Calculations on Li vacancy in Li8N2Te (I41md) (site 16c at 0.19 0.25 0.55) with HSE (remark: further charges may be stable) yield a transition level above valence band (0/-1) of 0.42 eV and a transition level below conduction band (0/-1) of 2.97 eV. With r2SCAN with HSE06 band edges, we obtain for a vacant Li site in M-LiTa₃O₈ (at the defect's most favorable μ limit) (remark: further charges may be stable) a formation energy with Fermi level in mid gap of 0.86 eV. Calculations on a (1 0 0)-oriented K₂Na(NH₂)₃ surface (P4₂/m) (outermost layer half a plane of K, subsurface 2 H, from the bulk band edges) with r²SCAN yield an electron affinity of 0.3 eV. Calculations on O on C's site next to a vacancy of C in 4H-SiC (P63mc) with HSE yield a net spin moment (charge +4) of 0 μB, a net spin moment (charge +2) of 0 μB, a net spin moment (charge +1) of 1 μB, a net spin moment (charge 0) of 0 μB and a net spin moment (charge -1) of 1 μB.